formula & space group & case & theory & remark & result & experiment \\
\hline
SnSiGe$_2$ & P3m1 & +2% (0001) biaxial strain & PET-MAD-S 1.6 (machine-learned potential) & - & energy relative to the unstrained cell 8.432 meV/atom; mean in-plane stress, positive in tension 2.615 GPa & - \\
HfZrNb2O8 & Amm2 & - & r²SCAN & - & theoretical band gap 0.00 eV & - \\
Ni3Sb & Pm-3m & - & GGA-PBE & - & energy of formation -0.13 eV/atom & Ni3Sb (δ, Pmmn): formation enthalpy = -75.3 kJ/mol \\
SrPbTi$_2$O$_6$ & P4mm & P4mm ordering, 67% unlike pairs & GGA-PBE & - & theoretical band gap 1.55 eV & Pb0.5Sr0.5TiO3 (alloy): optical gap = 3.55 eV (film) \\
Fe4Co3Pd & Im-3m & - & MACE-MPA-0 (machine-learned potential) & - & volume 12.3 Å³/atom & - \\
BaNaAl8 & Cmmm & - & AM05 & - & theoretical band gap 0.00 eV & - \\
Sb$_{10}$Te$_3$ & R$\bar{3}$m & - & r²SCAN+rVV10 & - & density of states within about 0.4 eV of the Fermi level 0.181 states/eV per atom & - \\
MoTe$_2$ (molybdenum ditelluride) & - & free-standing 2D crystal, in-plane uniaxial ε = +1.6%, ⊥ shortest lattice translation, other dimensions kept constant & Stillinger-Weber (force field) & - & lowest optical phonon at the zone centre (negative if imaginary) 116.8 cm⁻¹ & - \\
RuCoNiSi$_6$ & P3m1 & - & MACE-MPA-0 (machine-learned potential) & - & bulk modulus 168 GPa & - \\
ZrMoO5 & Pm & +2% biaxial strain in the (010) plane, other dimensions held & GGA-PBE & doubtful & mean electron mass 0.73 m_e & - \\
In$_5$Al$_2$PAs$_6$ & Imm2 & - & DFT-LDA & - & theoretical band gap 0.15 eV & - \\
CrRuCl3Br3 & R3 & - & r²SCAN+rVV10 & - & theoretical band gap 0.00 eV & - \\
CaBaZr$_2$O$_6$ & P4mm & - & WC & doubtful: it includes the strain energy of another functional's geometry & energy relative to the P4/mmm structure -9.37 meV/atom & - \\
SnGe2Te3 & Immm & - & WC & doubtful: the gap is so narrow that the bands may be crossed or inverted & theoretical smallest direct gap 0.101 eV & - \\
rhombohedral cesium germanium bromide & R3m & (0001)-plane biaxial strain: +2%, cell clamped out of plane & GGA-PBE & - & lowest optical phonon at the zone centre (negative if imaginary) 16.38 cm⁻¹ & - \\
Ag$_2$InGaTe$_4$ & Aem2 & - & PET-OMat-S (machine-learned potential) & - & transverse speed of sound in a polycrystal 1.502 km/s; elastic Debye temperature 155.6 K & - \\